crystal & symmetry & theory & result \\
\hline
BaMg5Bi4 & P-3m1, trigonal & HSE06 with spin-orbit coupling & HSE06 band gap reduction due to spin-orbit coupling 0.59 eV \\
Hf2CSb & P63/mmc, hexagonal & DFT-PBEsol & density 12.04 g cm⁻³; energy above the convex hull of competing phases 7 meV per atom; Fermi-level density of states 0.45 per eV per atom \\
FeRu8 & I4/mmm, tetragonal & DFT (r2SCAN) & elastic shear modulus 167 GPa; Young's modulus E 421 GPa \\
Li3Ba2AgBi4 & P-4m2, tetragonal & r²SCAN+rVV10 & magnetization M 0.0 μB per atom \\
MgSc2O4 & Pnma, orthorhombic & DFT (r2SCAN) & volume per atom 11 Å3/atom \\
Pb2MgO5 & Cmcm, orthorhombic & G0W0 from r²SCAN & G₀W₀ onset energy for fast impact ionization by hot electrons 7.01 eV; computed G0W0 quasiparticle gap used in the ionisation rate calculation 1.56 eV; G0W0 onset energy for rapid impact ionization by hot holes 3.3 eV; G0W0 electron lifetime at 15 eV above the CBM 1.84 fs \\
Na6TeO6 & P21/c, monoclinic & DD-r²SCANH with spin-orbit coupling & DD-r²SCANH direct–fundamental gap difference Eg,dir − Eg 0.00 eV \\
Na2Al2Te3S & P1, triclinic & r²SCAN+rVV10 & density 3.69 g cm⁻³; energy above the convex hull of competing phases 27 meV per atom; cohesive energy 3.47 eV atom⁻¹ \\